Simulation summary

Formula  Symmetry  System  Method  Remark  Energy of substitution [eV]
NaPd3O4  Pm-3n, No. 223  Pb substitutional on Na (Pb_Na), site fraction 1/4  PET-OMAD-S (machine-learned potential)  -  1.12
ZrNbO4  P-4m2, No. 115  Y substitutional on Zr (Y_Zr), site fraction 1/4  DFT (PBEsol)  -  -1.41
Sc2Ge2Te5  P-3m1  Br substituting for Te (next to 6 Ge), 1 in 20  SevenNet-l3i5 (machine-learned potential)  doubtful: it includes the strain energy of another functional's geometry  -0.25
Ga2PAs  C2, No. 5  Se substitutional on P (Se_P) (site 3 of 3), site fraction 1/9  DFT-LDA  doubtful: it includes the strain energy of another functional's geometry  0.50
Tl3AsO4 (thallium(I) arsenate)  P63, No. 173  Si substitutional on As (Si_As), site fraction 1/4  DFT (PBE)  doubtful  -2.85
HfZrSe2Te2  P2/m, No. 10  I substitutional on Te (I_Te), site fraction 1/8  rVV10  -  -0.65
TiCuSb  P63/mmc, No. 194  Zr substitutional on Ti (Zr_Ti), site fraction 1/12  DFT (PBE)  -  -0.36
Cd2Hg2SeTe3  P3m1  I substituting for Se, 1 in 4  DFT (PBE)  doubtful: it includes the strain energy of another functional's geometry  -0.20
Co2HfSi2  I4/mmm, No. 139  Ge substitutional on Si (Ge_Si), site fraction 1/10  PW91  doubtful: it includes the strain energy of another functional's geometry  0.99
IrO2  P42/mnm  F substituting for O, 1 in 16  SevenNet-0 (machine-learned potential)  -  -0.35
Al4P3Sb  R3m, No. 160  Zn substitutional on Al (Zn_Al) (site 4 of 4), site fraction 1/16  DFT (PBEsol)  doubtful  0.50
Cd4Se3S  P-43m, No. 215  Br substitutional on S (Br_S), site fraction 1/4  DFT-LDA  doubtful: it includes the strain energy of another functional's geometry  0.57
MoSiC2  P3m1, No. 156  Al substitutional on Si (Al_Si) (site 2 of 2), site fraction 1/8  DFT (PBE)  -  0.59
BiTe  P-3m1  I substituting for Te (site 3 of 3), 1 in 18  rev-vdW-DF2  doubtful: it includes the strain energy of another functional's geometry  -0.01
Ag3In2Sn  P4/mmm  Pb substituting for In, 1 in 8  r2SCAN meta-GGA  doubtful  0.42
ZrSi2  C2/c  Mo substituting for Zr, 1 in 10  r2SCAN meta-GGA  doubtful: it includes the strain energy of another functional's geometry  2.23